First-principles data

crystal, case, functional, remark, quadrupole coupling C_Q of ¹⁷O [MHz]
a-InGaZnO4 (cooling rate 270 K/ps), "O atom (bonded to 1 In and 3 Zn; 3.26 Å from the defect) at interstitial H (charge -1; as H on metal; nearest metals Zn at 1.7 Å, In at 1.8 Å, Ga at 3.0 Å, Zn at 3.0 Å and Ga at 3.5 Å)", LAK on r²SCAN geometries, such values missed their lab check; a learned potential made the glass; usually not the lowest form at this charge, 3.34